{"formula": "a-InGaZnO₄", "case": "In atom (bonded to 6 O; 3.37 Å from the defect) at an O vacancy holding two H (charge +2; as one H on metal and a hydroxyl; the missing O was bonded to 3 In and 1 Zn; nearest metals In at 1.8 Å, Zn at 2.0 Å, In at 2.4 Å, In at 2.6 Å and Ga at 3.5 Å)", "xc": "r²SCAN", "remark": "such values missed their lab check, which had only other elements; a learned potential made the glass; includes a lasting rearrangement of the glass", "¹¹⁵In C_Q [MHz]": -237, "EFG asymmetry parameter η": 0.22}